DFT results

monoclinic HfO2 (space group P21/c), Li atom occupying a Hf lattice site (Li_Hf), net spin 0 μB at charge -1 and 1 μB at charge -2, in a metastable form at charge -2; DD-r2SCAN (remark: one charge is never the lowest (negative U); from an extrapolated curve; such values missed their lab check); lattice relaxation energy in charge state -1, starting from the relaxed structure of charge state -2 3.00 eV
α-GaN, Nb atom occupying a Ga lattice site (Nb_Ga), net spin 0 μB at charge +2 and 1 μB at charge +1; r²SCAN (remark: such values missed their lab check); lattice relaxation energy in charge state +2, starting from the relaxed structure of charge state +1 0.61 eV; Huang–Rhys factor on the q = +2 potential energy surface, starting from the q = +1 structure 12; accepting-mode phonon energy ħΩ for charge state +2, along the +2/+1 configuration coordinate 46 meV; lattice relaxation energy in charge state +1, starting from the relaxed structure of charge state +2 0.57 eV; Huang–Rhys factor on the q = +1 potential energy surface, starting from the q = +2 structure 11; accepting-mode phonon energy ħΩ for charge state +1, along the +2/+1 configuration coordinate 44 meV